DFT results

According to r²SCAN+rVV10, the reaction HF(g) → HF(surface, split or whole) on HF/Ge(100) at a coverage of 4.7 HF per nm², starting from the clean p(2×2) buckled-dimer surface (1.28 nm² cell) (remark: this method missed its lab check on metals; a rebuilt layer, which a real surface needn't reach) has a mean energy of reaction for building up this coverage from zero of -1.42 eV and a ΔE_r averaged over the coverage interval starting at 3.1 nm⁻² and ending at this coverage of -0.88 eV.

At the HSE06//r²SCAN+rVV10 level, the reaction OH(surface) + 1/2 Cl2(g) → Cl(surface) + 1/2 O2(g) + 1/2 H2(g) on (2×1)-reconstructed Si(100) with OH/H-capped dimers (one of each per dimer, every OH on the same side of the row) after OH→Cl exchange of 0.8 per nm² (1.18 nm² cell) (remark: r2SCAN+rVV10 missed its lab check on metals) shows a mean energy of reaction for building up this coverage from zero of 1.45 eV.

At the rev-vdW-DF2//r²SCAN+rVV10 level, the reaction N(surface) + 3 HCl(g) → 3 Cl(surface) + NH3(g) on β-Si3N4(10-10) after exchange of 1.5 N/nm² for Cl at a Cl:N ratio of 3:1, starting from the bare surface (1.32 nm² cell) (remark: not checked against measurements; a rebuilt layer, which a real surface needn't reach) shows a mean energy of reaction for building up this coverage from zero of -5.38 eV and a ΔE_r averaged over the coverage interval starting at 0.8 nm⁻² and ending at this coverage of -3.58 eV.

At the RPBE//r²SCAN+rVV10 level, the reaction H(g) → H(surface) on H-covered Al(111) at a coverage of 21.8 H atoms/nm², starting from the clean surface (0.83 nm² cell) (remark: r2SCAN+rVV10 missed its lab check; a rebuilt layer, which a real surface needn't reach) shows a mean energy of reaction for building up this coverage from zero of -2.10 eV.

At the r²SCAN+rVV10 level, the reaction N(g) → N(surface) on N-covered Cu(100) at a coverage of 7.9 N atoms/nm², starting from the clean surface (1.01 nm² cell) (remark: this method missed its lab check) shows a mean energy of reaction for building up this coverage from zero of -4.74 eV.

At the (RPA+rSE)@PBEsol//r²SCAN+rVV10 level, the reaction HF(g) → HF(surface, split or whole) on rearranged, initially bare monoclinic HfO2(001) surface at an adsorbed HF coverage of 17.1 nm⁻² (1.05 nm² cell) (remark: not checked against measurements; a rebuilt layer, which a real surface needn't reach; rSE may overbind here) shows a mean energy of reaction for building up this coverage from zero of -1.52 eV.

According to RPBE//r²SCAN+rVV10, the reaction O(surface) + 2 HF(g) → 2 F(surface) + H2O(g) on SiO2(0001) (α-quartz, initially bare, Si-O-Si terminated) after O → 2 F substitution at 2.8 sites/nm² (1.44 nm² cell) (remark: not checked against measurements; a rebuilt layer, which a real surface needn't reach) has a mean energy of reaction for building up this coverage from zero of -1.28 eV and a ΔE_r averaged over the coverage interval starting at 1.4 nm⁻² and ending at this coverage of -0.86 eV.

At the rev-vdW-DF2//r²SCAN+rVV10 level, the reaction OH(surface) + 1/2 Cl2(g) → Cl(surface) + 1/2 O2(g) + 1/2 H2(g) on hydroxylated anatase TiO2 (001) slab, 4.7 terminal OH per nm², 3.1 OH per nm² replaced by Cl (1.28 nm² cell) (remark: not checked against measurements) shows a mean energy of reaction for building up this coverage from zero of 1.54 eV.

According to RPBE//r²SCAN+rVV10, the reaction O(surface) + F2(g) → 2 F(surface) + 1/2 O2(g) on reconstructed fluorinated wurtzite ZnO(10-10) surface bearing F, after replacement of 1.5 O atoms per nm² with 2 F each (1.34 nm² cell) (remark: not checked against measurements; a rebuilt layer, which a real surface needn't reach) has a mean energy of reaction for building up this coverage from zero of -4.03 eV.

At the rev-vdW-DF2//r²SCAN+rVV10 level, the reaction F(g) → F(surface) on TiN(111), with a full layer of O in the places of the next N, after adsorbing 3.2 F per nm² (0.93 nm² cell) (remark: not checked against measurements; a rebuilt layer, which a real surface needn't reach) shows a mean energy of reaction for building up this coverage from zero of -5.10 eV.

According to HSE06//r²SCAN+rVV10, the reaction H(surface) + 1/2 I2(g) → I(surface) + 1/2 H2(g) on Si0.5Ge0.5(100)-(2×1), with one H on each dimer atom, after replacing 3.3 H per nm² by I (1.23 nm² cell) (remark: r2SCAN+rVV10 missed its lab check on metals; one random arrangement of the alloy) has a mean energy of reaction for building up this coverage from zero of -0.82 eV.

At the r²SCAN+rVV10 level, the reaction HCl(g) → HCl(surface, split or whole) on AlN(10-10), with one NH2 on each top Al and one H on each top N, after adsorbing 1.1 HCl per nm² (0.93 nm² cell) (remark: not checked against measurements) shows a mean energy of reaction for building up this coverage from zero of -1.59 eV.

According to HSE06//r²SCAN+rVV10, the reaction HCl(g) → HCl(surface, split or whole) on hydroxylated monoclinic ZrO2(-111), with 4.5 bridging OH per nm², after adsorbing 4.5 HCl per nm² (1.33 nm² cell) (remark: not checked against measurements; a rebuilt layer, which a real surface needn't reach) has a mean energy of reaction for building up this coverage from zero of -1.38 eV and a ΔE_r averaged over the coverage interval starting at 3.0 nm⁻² and ending at this coverage of -1.05 eV.

According to HSE06//r²SCAN+rVV10, the reaction HF(g) → HF(surface, split or whole) on initially bare InP(110), after adsorbing 6.1 HF per nm² (1.47 nm² cell) (remark: r2SCAN+rVV10 missed its lab check on metals) has a mean energy of reaction for building up this coverage from zero of -0.80 eV and a ΔE_r averaged over the coverage interval starting at 4.1 nm⁻² and ending at this coverage of -0.60 eV.

At the rev-vdW-DF2//r²SCAN+rVV10 level, the reaction HF(g) → F(surface) + 1/2 H2(g) on initially bare Mo(110), after adsorbing 4.8 F per nm² (0.84 nm² cell) (remark: r2SCAN+rVV10 missed its lab check) shows a mean energy of reaction for building up this coverage from zero of -1.36 eV.

According to rev-vdW-DF2//r²SCAN+rVV10, the reaction O(g) → O(surface) on originally adsorbate-free diamond(100) with rows of non-buckled dimers in 2×1 order, with 7.9 O nm⁻² added by adsorption (1.01 nm² cell) (remark: r2SCAN+rVV10 missed its lab check on metals; a rebuilt layer, which a real surface needn't reach; r2SCAN+rVV10's magnetism here may be an artefact) has a mean energy of reaction for building up this coverage from zero of -5.90 eV.